Simulation summary

[MACE-MPA-0 (machine-learned potential)] HfGe3O8 in C2/m, No. 12, point defect H_i^{0}, 36-atom supercell, referenced to the pure elements: energy of formation = -0.44 eV